Computed values

An In atom (neighbours O at 2.04, 2.08, 2.09, 2.12 and 2.21 Å; nearest metal Zn at 2.92 Å; 3.35 Å from the defect) at interstitial H (charge 0; as H on metal; nearest metals Zn at 1.7 Å, Ga at 2.4 Å, Zn at 2.5 Å, Ga at 2.8 Å and In at 3.0 Å) in amorphous InGaZnO4 generated with a cooling rate of 270 K/ps was studied in r2SCAN (remark: a learned potential made the glass; the structure isn't a minimum in HSE06; this method's Ga and In couplings were 30 to 70% too small in two measured radicals; the isotropic part lacks core polarization; this form is never the stable one in HSE06), where its A_iso(¹¹⁵In) equals -49.8 MHz, its ¹¹⁵In HFCC (smallest-magnitude principal component) equals -47.4 MHz, its ¹¹⁵In A-tensor principal value (middle by absolute value) equals -50.4 MHz and its A_max(¹¹⁵In) (hyperfine principal value of largest magnitude) equals -51.7 MHz.